DFT results

With r²SCAN ΔSCF on r²SCAN+rVV10 geometries, we obtain for an N atom (in C6H18N3Sn; bonded to 2 C and Sn, and to Ta of the surface; one of 2 alike) of reacted Sn(NMe2)4 (split into C6H18N3Sn (on Ta) and C2H6N (on Ta)) on clean, distorted cubic TaN(100) surface (coverage 0.65 per nm²) (remark: not checked against measurements; the thin slab distorts; the surface is metastable, as it has a lower form; the slab is probably too thin, so it may be 0.4 eV off; other products may be lower) a vacuum-referenced N 1s binding-energy shift (using the adsorbate-free surface work function) relative to N bonded to 2 C and Sn in gaseous Sn(NMe2)4 of -0.89 eV, a N 1s initial-state CLS (vs. N bonded to 2 C and Sn in gas-phase TDMASn, adsorbate-free surface work function added) of 1.13 eV and a final-state (screening) part of the N 1s shift (relative to N bonded to 2 C and Sn in gaseous Sn(NMe2)4, after adding the adsorbate-free surface's work function) of -2.02 eV.
With r²SCAN ΔSCF on HSE06 geometries, we obtain for an N atom (bonded to 3 Si at 1.68 to 1.86 Å; 2.9 Å from the defect's centre; 6.3 Å into the amorphous Si3N4 from the other interface) at an N vacancy (charge -3; 6.2 Å into the amorphous Si3N4 from the interface) in a stack of layer of SiO2 on top of Si3N4 (remark: atoms' shifts narrowly missed their lab check; one small model of the interface; not converged with the cell's size) a N 1s BE shift (reference: mean peak position inside the amorphous Si3N4, defect absent) of -2.30 eV.
With PBEsol ΔSCF on HSE06 geometries, we obtain for an N atom (bonded to 1 H at 1.01 Å and 3 Ga at 1.95 to 1.97 Å; bonded to the added H; 6.2 Å into the GaN from the interface at the N face (000-1) of GaN) at interstitial H (charge +1; 5.2 Å into the GaN from the interface at the N face (000-1) of GaN) in a stack of slab of GaN with Si3N4-covered polar faces (remark: atoms' shifts narrowly missed their lab check; one small model of the interface) a N 1s BE shift vs. the same atom without the defect of 1.12 eV, an initial-state component of the N 1s CLS vs. the same atom in the defect-free cell of 0.79 eV and a final-state (screening) contribution to the N 1s binding energy shift relative to the same atom in the defect-free structure of 0.33 eV.
Calculations on an N atom (bonded to 5 Ta at 2.02 to 2.46 Å; 3.5 Å from the defect's centre; in the electrode's outer plane) at Al on Hf's site (3.2 Å into the monoclinic HfO2(001) from the electrode's outer plane) in a stack of monoclinic HfO2(001) sandwiched between TaN(001) electrodes with PBEsol ΔSCF on r²SCAN geometries (remark: atoms' shifts narrowly missed their lab check; one small model of the interface; the stack has a lower, rebuilt form; includes a wider rearrangement of the stack; atoms move off their sites) yield a N 1s BE shift vs. the same atom without the defect of -0.47 eV, an initial-state component of the N 1s CLS vs. the same atom in the defect-free cell of -0.41 eV and a final-state (screening) contribution to the N 1s binding energy shift relative to the same atom in the defect-free structure of -0.06 eV.
With r²SCAN ΔSCF on r²SCAN+rVV10 geometries, we obtain for an N atom (in C8H20N2OTa; bonded to 2 C and Ta) of the adsorbed product of the step O-Ta(NtBu)(NEt2)2* + H2O → O-Ta(NtBu)(NEt2)(OH)* + HNEt2 (earlier: Ta(NtBu)(NEt2)3 binds at O-H and loses NEt2 as HNEt2) on hexagonal La2O3(0001) hydroxylated to 10.0 OH groups/nm² (coverage 0.83 per nm²) (remark: not checked against measurements; one of several forms of this termination; the surface is metastable, as it has a lower form; the product may have lower forms; a little less sure, as it converged slowly) a N 1s CLS vs. N bonded to 2 C and Ta in the free Ta(NtBu)(NEt2)3 molecule of -1.44 eV and a final-state (screening) part of the N 1s shift (relative to N bonded to 2 C and Ta in gaseous Ta(NtBu)(NEt2)3) of -0.67 eV.
With r²SCAN ΔSCF, we obtain for a carbon–vacancy defect pair (C_B–V_B) in hexagonal BN (at the measured lattice, charge -2, atom: N with 1 C at 1.28 Å and 1 B at 1.41 Å, 1.3 Å from the defect) (remark: such values missed their lab check) a N 1s binding energy shift with respect to the pristine bulk of -2.89 eV, an initial-state N 1s binding-energy shift with respect to the pristine crystal of -2.75 eV and a final-state relaxation contribution to the N 1s BE shift from the perfect-lattice value of -0.14 eV.
With r²SCAN ΔSCF on r²SCAN+rVV10 geometries, we obtain for an N atom (bonded to 2 C and Ta; one of 5 alike) of intact adsorbed Ta(NMe2)5 on hydroxylated monoclinic ZrO2(-111) surface (4.5 bridging OH/nm²) (coverage 0.75 per nm²) (remark: not checked against measurements; at best metastable, as a reacted form is lower; a bond of the surface opens) a shift of the N 1s binding energy relative to N bonded to 2 C and Ta in gaseous Ta(NMe2)5, mean over 5 alike atoms of -1.22 eV, a ground-state (initial-state) contribution to the N 1s binding-energy shift relative to N bonded to 2 C and Ta in gaseous Ta(NMe2)5, averaged over 5 such atoms of -0.33 eV and a ΔBE_FS(N 1s) vs. N bonded to 2 C and Ta in gas-phase Ta(N(CH3)2)5, averaged over 5 such atoms of -0.89 eV.
Calculations on an N atom (bonded to 2 C and Hf, and to Hf of the surface; N-C 1.47 Å, N-Hf 2.28 Å, N-surface Hf 2.29 Å) of intact adsorbed HfCp(NMe2)3 on clean monoclinic HfO2(-111) surface (coverage 0.76 per nm²) with HSE06 ΔSCF on r²SCAN+rVV10 geometries (remark: not checked against measurements) yield a nitrogen 1s core-electron binding-energy shift relative to N bonded to 2 C and Hf in gaseous HfCp(NMe2)3, averaged over 3 such atoms of 0.13 eV.
Calculations on an N atom (in C4H12N2Zr; bonded to 2 C and Zr, and to Ga of the surface) of the adsorbed product of the step O-H* + O-Zr(NMe2)3* → (O)2Zr(NMe2)2* + HNMe2 (earlier: Zr(NMe2)4 binds at O-H and loses NMe2 as HNMe2) on amorphous InGaZnO4 with a surface OH density of 6.9 nm⁻² (coverage 0.86 per nm²) with PBEsol ΔSCF on r²SCAN+rVV10 geometries (remark: not checked against measurements; one small patch, and a learned potential made the glass; the surface is metastable, as it has a lower form; the product may have lower forms) yield a ΔBE(N 1s) relative to N bound to 2 C and Zr in Zr(NMe2)4(g) of 0.25 eV.
With HSE06 ΔSCF on r²SCAN geometries, we obtain for Mg on Al's site next to Sc on Al's site in wurtzite AlN (space group P63mc) (charge -1, atom: N with 2 Al at 1.83 Å, 1 Sc at 2.00 Å and 1 Mg at 2.04 Å, 2.0 Å from the defect) (remark: such values missed their lab check) a N 1s binding energy shift with respect to the pristine bulk of -1.45 eV.
With LAK ΔSCF on r²SCAN geometries, we obtain for an N atom (bonded to 4 Ti at 1.95 to 2.04 Å; 2.8 Å from the defect's centre; in the electrode's outer plane) at interstitial O (1.8 Å into the amorphous Ta2O5 from the electrode's outer plane) in a stack of amorphous Ta2O5 between TiN(001) electrodes with 5.2 more O per nm² (remark: atoms' shifts narrowly missed their lab check; one small model of the interface; includes a wider rearrangement of the stack; atoms move off their sites) a N 1s BE shift vs. the same atom without the defect of -0.63 eV.
Calculations on an N atom (in H3N2; bonded to H and N, and to 2 Cu of the surface) of the adsorbed product of the step N2H4 → NHNH2* + H* (N2H4 dissociates at a bond to H) on clean (110) surface of copper (coverage 0.93 per nm²) with r²SCAN ΔSCF on r²SCAN+rVV10 geometries (remark: not checked against measurements; the product may have lower forms) yield a vacuum-referenced N 1s binding-energy shift (work function of the adsorbate-free surface added) vs. gas-phase N2H4 (N bonded to 2 H and N) of -2.71 eV, an initial-state contribution to the N 1s core-level shift relative to N bonded to 2 H and N in gas-phase N2H4 (work function of the adsorbate-free surface added) of 1.27 eV and a screening contribution to the N 1s binding energy shift with respect to N bound to 2 H and N in gaseous N2H4 (adsorbate-free surface work function added) of -3.98 eV.
With HSE06 ΔSCF on r²SCAN+rVV10 geometries, we obtain for an N atom (in H8NSi3; bonded to 3 Si, and to Zn of the surface) of reacted trisilylamine (split into H8NSi3 (on O and Zn) and H (on Zn)) on hydroxylated wurtzite ZnO(0001) (5.6 bridging OH/nm²) (coverage 0.92 per nm²) (remark: not checked against measurements; the slab has an unscreened polarization field; other products may be lower) a ΔEB(N 1s) relative to N bound to 3 Si in SiH3(NSi2H6)(g) of -2.66 eV.
With r²SCAN ΔSCF on r²SCAN+rVV10 geometries, we obtain for an N atom (in a molecule with no bond to the surface; bonded to 2 N) of intact adsorbed benzotriazole on Ru(0001) surface with a monolayer of hydrogen adsorbed at fcc hollow sites (coverage 0.99 per nm²) (remark: not checked against measurements; a charge-transfer final state, so the main line may lie higher) a core-level N 1s binding-energy shift (relative to N bonded to 2 N in gaseous benzotriazole, after adding the adsorbate-free surface's work function) of -1.53 eV and a final-state (screening) part of the N 1s shift (relative to N bonded to 2 N in gaseous benzotriazole, after adding the adsorbate-free surface's work function) of -1.96 eV.
With PBEsol ΔSCF on r²SCAN+rVV10 geometries, we obtain for an N atom (bonded to 2 C and Ta; N-C 1.45 to 1.46 Å, N-Ta 1.98 Å) of intact adsorbed Ta(NMe2)5 on Si(100)-(2×1) with every dimer capped by one OH and one H, the OH groups aligned on one side of the row (coverage 0.85 per nm²) (remark: not checked against measurements; the surface is metastable, as it has a lower form) a shift of the N 1s binding energy relative to N bonded to 2 C and Ta in gaseous Ta(NMe2)5, mean over 5 alike atoms of -0.25 eV.
With r²SCAN ΔSCF on r²SCAN+rVV10 geometries, we obtain for an N atom (bonded to 2 C and Ta, and to Ru of the surface; one of 2 alike) of intact adsorbed Ta(NMe2)5 on clean RuAl(110) (coverage 1.00 per nm²) (remark: not checked against measurements; at best metastable, as a reacted form is lower) a core-level N 1s binding-energy shift (relative to N bonded to 2 C and Ta in gaseous Ta(NMe2)5, a mean over 5 such atoms, after adding the adsorbate-free surface's work function) of 0.37 eV, an initial-state part of the N 1s shift (relative to N bonded to 2 C and Ta in gaseous Ta(NMe2)5, a mean over 5 such atoms, after adding the adsorbate-free surface's work function) of 2.50 eV and a final-state (screening) part of the N 1s shift (relative to N bonded to 2 C and Ta in gaseous Ta(NMe2)5, a mean over 5 such atoms, after adding the adsorbate-free surface's work function) of -2.13 eV.